Computed values

Calculations on TlTbS2 in R-3m with r2SCAN+rVV10 yield a vibrational free energy (50 K) of 25 meV/atom, a vibrational free energy (100 K) of 19 meV/atom, a vibrational free energy (200 K) of -7 meV/atom, a vibrational free energy (298 K) of -43 meV/atom, a vibrational free energy (600 K) of -199 meV/atom and a vibrational free energy (1000 K) of -464 meV/atom.
Calculations on germanium(IV) sulfide in Ibam with r2SCAN+rVV10 yield a vibrational free energy (50 K) of 43 meV/atom, a vibrational free energy (100 K) of 38 meV/atom, a vibrational free energy (200 K) of 21 meV/atom, a vibrational free energy (298 K) of -6 meV/atom, a vibrational free energy (600 K) of -129 meV/atom and a vibrational free energy (1000 K) of -350 meV/atom.
Calculations on lithium rubidium molybdate in Cc with DFT (r2SCAN) yield a vibrational free energy (50 K) of 65 meV/atom, a vibrational free energy (100 K) of 61 meV/atom, a vibrational free energy (200 K) of 46 meV/atom, a vibrational free energy (298 K) of 23 meV/atom, a vibrational free energy (600 K) of -83 meV/atom and a vibrational free energy (1000 K) of -278 meV/atom.
With r2SCAN+U, we obtain for Mg2V3O8 in C2/m a vibrational free energy (50 K) of 74 meV/atom, a vibrational free energy (100 K) of 73 meV/atom, a vibrational free energy (200 K) of 67 meV/atom, a vibrational free energy (298 K) of 54 meV/atom, a vibrational free energy (600 K) of -21 meV/atom and a vibrational free energy (1000 K) of -174 meV/atom.
With r2SCAN+rVV10, we obtain for CuPt-ordered In2AsP in R3m a vibrational free energy (50 K) of 32 meV/atom, a vibrational free energy (100 K) of 27 meV/atom, a vibrational free energy (200 K) of 6 meV/atom, a vibrational free energy (298 K) of -25 meV/atom, a vibrational free energy (600 K) of -164 meV/atom and a vibrational free energy (1000 K) of -407 meV/atom.
Calculations on tungsten digermanide in I4/mmm with DFT (r2SCAN) yield a vibrational free energy (50 K) of 32 meV/atom, a vibrational free energy (100 K) of 30 meV/atom, a vibrational free energy (200 K) of 13 meV/atom, a vibrational free energy (298 K) of -14 meV/atom, a vibrational free energy (600 K) of -140 meV/atom and a vibrational free energy (1000 K) of -367 meV/atom.
With DFT (r2SCAN), we obtain for La2(HPO3)3·2H2O in P-1 a vibrational free energy (50 K) of 144 meV/atom, a vibrational free energy (100 K) of 143 meV/atom, a vibrational free energy (200 K) of 134 meV/atom, a vibrational free energy (298 K) of 120 meV/atom, a vibrational free energy (600 K) of 49 meV/atom and a vibrational free energy (1000 K) of -91 meV/atom.
With r2SCAN+U, we obtain for Mn3FeO8 in P63mc a vibrational free energy (50 K) of 79 meV/atom, a vibrational free energy (100 K) of 79 meV/atom, a vibrational free energy (200 K) of 74 meV/atom, a vibrational free energy (298 K) of 63 meV/atom, a vibrational free energy (600 K) of -5 meV/atom and a vibrational free energy (1000 K) of -148 meV/atom.
With r2SCAN+U, we obtain for CdCrF6 in R-3 a vibrational free energy (50 K) of 53 meV/atom, a vibrational free energy (100 K) of 50 meV/atom, a vibrational free energy (200 K) of 36 meV/atom, a vibrational free energy (298 K) of 13 meV/atom, a vibrational free energy (600 K) of -94 meV/atom and a vibrational free energy (1000 K) of -293 meV/atom.
Calculations on orthorhombic antimony(III) selenide in Pnma with r2SCAN+rVV10 yield a vibrational free energy (50 K) of 20 meV/atom, a vibrational free energy (100 K) of 13 meV/atom, a vibrational free energy (200 K) of -15 meV/atom, a vibrational free energy (298 K) of -54 meV/atom, a vibrational free energy (600 K) of -220 meV/atom and a vibrational free energy (1000 K) of -499 meV/atom.
With r2SCAN+U, we obtain for ZnVSF5 in P-1 a vibrational free energy (50 K) of 50 meV/atom, a vibrational free energy (100 K) of 47 meV/atom, a vibrational free energy (200 K) of 33 meV/atom, a vibrational free energy (298 K) of 10 meV/atom, a vibrational free energy (600 K) of -100 meV/atom and a vibrational free energy (1000 K) of -303 meV/atom.
Calculations on Sr4PdTi3O12 in P-1 with DFT (r2SCAN) yield a vibrational free energy (50 K) of 60 meV/atom, a vibrational free energy (100 K) of 58 meV/atom, a vibrational free energy (200 K) of 48 meV/atom, a vibrational free energy (298 K) of 29 meV/atom, a vibrational free energy (600 K) of -65 meV/atom and a vibrational free energy (1000 K) of -245 meV/atom.
Calculations on PdP2O6 in Pmna with DFT (r2SCAN) yield a vibrational free energy (50 K) of 98 meV/atom, a vibrational free energy (100 K) of 97 meV/atom, a vibrational free energy (200 K) of 90 meV/atom, a vibrational free energy (298 K) of 77 meV/atom, a vibrational free energy (600 K) of 7 meV/atom and a vibrational free energy (1000 K) of -136 meV/atom.
With r2SCAN+rVV10, we obtain for InAsTe3 in P21/m a vibrational free energy (50 K) of 17 meV/atom, a vibrational free energy (100 K) of 9 meV/atom, a vibrational free energy (200 K) of -22 meV/atom, a vibrational free energy (298 K) of -65 meV/atom, a vibrational free energy (600 K) of -241 meV/atom and a vibrational free energy (1000 K) of -534 meV/atom.
Calculations on Ba3In2MoO9 in Immm with DFT (r2SCAN) yield a vibrational free energy (50 K) of 52 meV/atom, a vibrational free energy (100 K) of 50 meV/atom, a vibrational free energy (200 K) of 36 meV/atom, a vibrational free energy (298 K) of 13 meV/atom, a vibrational free energy (600 K) of -95 meV/atom and a vibrational free energy (1000 K) of -294 meV/atom.
With r2SCAN+U, we obtain for Ti2WO6 in C2/m a vibrational free energy (50 K) of 70 meV/atom, a vibrational free energy (100 K) of 69 meV/atom, a vibrational free energy (200 K) of 62 meV/atom, a vibrational free energy (298 K) of 48 meV/atom, a vibrational free energy (600 K) of -30 meV/atom and a vibrational free energy (1000 K) of -189 meV/atom.
Calculations on GaZr4N3 in P63/mmc with DFT (r2SCAN) yield a vibrational free energy (50 K) of 55 meV/atom, a vibrational free energy (100 K) of 53 meV/atom, a vibrational free energy (200 K) of 43 meV/atom, a vibrational free energy (298 K) of 23 meV/atom, a vibrational free energy (600 K) of -74 meV/atom and a vibrational free energy (1000 K) of -259 meV/atom.
With r2SCAN+rVV10, we obtain for Cs5Br4Cl in Immm a vibrational free energy (50 K) of 9 meV/atom, a vibrational free energy (100 K) of -3 meV/atom, a vibrational free energy (200 K) of -44 meV/atom, a vibrational free energy (298 K) of -96 meV/atom, a vibrational free energy (600 K) of -303 meV/atom and a vibrational free energy (1000 K) of -636 meV/atom.
Calculations on niobium trisulphide-HP in P21/m with r2SCAN+rVV10 yield a vibrational free energy (50 K) of 48 meV/atom, a vibrational free energy (100 K) of 46 meV/atom, a vibrational free energy (200 K) of 35 meV/atom, a vibrational free energy (298 K) of 15 meV/atom, a vibrational free energy (600 K) of -86 meV/atom and a vibrational free energy (1000 K) of -279 meV/atom.
With DFT (r2SCAN), we obtain for Suzuki-type Li6MgBr8 a vibrational free energy (50 K) of 27 meV/atom, a vibrational free energy (100 K) of 22 meV/atom, a vibrational free energy (200 K) of -1 meV/atom, a vibrational free energy (298 K) of -34 meV/atom, a vibrational free energy (600 K) of -180 meV/atom and a vibrational free energy (1000 K) of -434 meV/atom.
With DFT (r2SCAN), we obtain for Ni3GeSe2S2 in C2 a vibrational free energy (50 K) of 35 meV/atom, a vibrational free energy (100 K) of 31 meV/atom, a vibrational free energy (200 K) of 13 meV/atom, a vibrational free energy (298 K) of -16 meV/atom, a vibrational free energy (600 K) of -145 meV/atom and a vibrational free energy (1000 K) of -375 meV/atom.
Calculations on Cu2AlBSe4 in I-4 with DFT (r2SCAN) yield a vibrational free energy (50 K) of 41 meV/atom, a vibrational free energy (100 K) of 37 meV/atom, a vibrational free energy (200 K) of 20 meV/atom, a vibrational free energy (298 K) of -6 meV/atom, a vibrational free energy (600 K) of -129 meV/atom and a vibrational free energy (1000 K) of -350 meV/atom.
Calculations on Mn3O2F4 in P42/mnm with r2SCAN+U yield a vibrational free energy (50 K) of 57 meV/atom, a vibrational free energy (100 K) of 56 meV/atom, a vibrational free energy (200 K) of 46 meV/atom, a vibrational free energy (298 K) of 28 meV/atom, a vibrational free energy (600 K) of -65 meV/atom and a vibrational free energy (1000 K) of -246 meV/atom.
With r2SCAN+U, we obtain for Y2CoPdO6 in P21/c a vibrational free energy (50 K) of 62 meV/atom, a vibrational free energy (100 K) of 61 meV/atom, a vibrational free energy (200 K) of 52 meV/atom, a vibrational free energy (298 K) of 36 meV/atom, a vibrational free energy (600 K) of -51 meV/atom and a vibrational free energy (1000 K) of -222 meV/atom.